DFT results

Q: What does MACE-MPA-0 (machine-learned potential) give for cubic Ba2IrO6 (space group Fm-3m)?
A: The arithmetic mean of the Voigt and Reuss shear moduli is 16.35 GPa, the E_VRH is 44.45 GPa, the elastic constant C11 is 72.60 GPa, the elastic constant C12 is 42.84 GPa, the elastic constant C44 is 17.41 GPa and the ν_VRH is 0.360.

Task: estimate the GFN1-xTB (tight binding) result for rhombohedral SnGe3Si6 (space group R3m).
Answer: arithmetic mean of the Voigt and Reuss shear moduli 30.62 GPa, E_VRH 80.74 GPa, elastic constant C11 112.6 GPa, elastic constant C12 59.27 GPa, elastic constant C13 45.45 GPa and elastic constant C33 143.1 GPa

Q: What does MACE-MPA-0 (machine-learned potential) give for LaSc3Se4O4 (space group C2)?
A: The arithmetic mean of the Voigt and Reuss shear moduli is 38.27 GPa, the E_VRH is 101.5 GPa, the highest phonon frequency at q = 0 for the cell used in the calculation is 512.1 cm^-1, the ν_VRH is 0.326, the longitudinal sound velocity v_l (polycrystalline) is 5.276 km s⁻¹ and the polycrystalline shear wave velocity is 2.683 km s⁻¹.

Task: estimate the GGA-PBEsol result for triclinic Au4SnGe3As4 (space group P1).
Answer: arithmetic mean of the Voigt and Reuss shear moduli 31.54 GPa, E_VRH 82.04 GPa, highest phonon frequency at q = 0 for the cell used in the calculation 252.7 cm^-1, ΔE_mix vs. C2 AuSnAs and C2 AuGeAs 7.450 meV atom⁻¹, ν_VRH 0.301 and longitudinal sound velocity v_l (polycrystalline) 3.513 km s⁻¹

Task: estimate the MACE-MPA-0 (machine-learned potential) result for monoclinic NbW4Mo (space group C2/m).
Answer: arithmetic mean of the Voigt and Reuss shear moduli 132.1 GPa, E_VRH 350.3 GPa, ν_VRH 0.326, longitudinal sound velocity v_l (polycrystalline) 5.718 km s⁻¹, polycrystalline shear wave velocity 2.904 km s⁻¹ and θ_D from elastic constants 381.9 K

Q: What does GFN1-xTB (tight binding) give for orthorhombic Ga5BP6 (space group Pmm2)?
A: The arithmetic mean of the Voigt and Reuss shear moduli is 40.15 GPa, the E_VRH is 102.7 GPa, the ν_VRH is 0.279, the H_V (empirical estimate) is 6.062 GPa, the longitudinal sound velocity v_l (polycrystalline) is 5.982 km s⁻¹ and the polycrystalline shear wave velocity is 3.314 km s⁻¹.

Task: estimate the GFN1-xTB (tight binding) result for monoclinic SnSi5 (space group C2/m).
Answer: arithmetic mean of the Voigt and Reuss shear moduli 37.28 GPa, E_VRH 97.09 GPa, ν_VRH 0.302, H_V (empirical estimate) 5.629 GPa, longitudinal sound velocity v_l (polycrystalline) 6.554 km s⁻¹ and polycrystalline shear wave velocity 3.489 km s⁻¹

Q: What does GGA-PBEsol give for trigonal PbAg2S2 (space group P-3m1)?
A: The arithmetic mean of the Voigt and Reuss shear moduli is 21.75 GPa, the E_VRH is 59.17 GPa, the elastic constant C11 is 99.94 GPa, the elastic constant C12 is 57.84 GPa and the elastic constant C13 is 55.39 GPa.